DFT results

crystal  system  method  As–O(carboxy) bond length, shortest [Å]  As–O(ligand carboxyl) bond length (max.) [Å]  bond distance between arsenic and the hydroxyl oxygen [Å]
[As(C2H3O2)2(OH)] in aqueous solution  trigonal pyramidal, singlet, ligand bound by 2 carboxyl O; ligand, in any protonation state: acetate  B3LYP-D4/C-PCM with no outer waters  1.866  1.898  1.788